Calculated properties

GGA-PBE predicts that triclinic AgScSTe (P1) has a calculated energy band gap of 1.19 eV.

HSEsol gives monoclinic Hf₂N₂O (C2/m) a calculated energy band gap of 3.04 eV.

As measured, ZnS (P63mc) has a band gap of 3.91 eV (2H, 2 K, gap at Gamma). PBE0@PBE predicts that wurtzite ZnS (P6₃mc) has a calculated energy band gap of 3.95 eV.

Measurements on Ta2O5 (phase not stated) find a band gap of 3.85 eV (crystalline). GGA-PBEsol predicts that tetragonal Ta₂O₅ (I4/mmm) has a calculated energy band gap of 1.57 eV.

r2SCAN meta-GGA gives Sr2TiSnO6 (P4/mmm) a calculated energy band gap of 2.34 eV.

DFT-LDA gives monoclinic Ti₃SnO₈ (C2/m) a calculated energy band gap of 1.63 eV.

GGA-PBE gives TaNbCo6 (P4/mmm) (-1% uniaxial strain along [100]) a calculated energy band gap of 0.00 eV.

Measurements on unstrained InGaO3 (β-Ga2O3 type, C2/m) find a band gap of 3.3 eV (approximate). GGA-PBEsol gives monoclinic InGaO₃ (Cm) (ε = +1.6% along [001], all other strain components zero) a calculated energy band gap of 1.08 eV.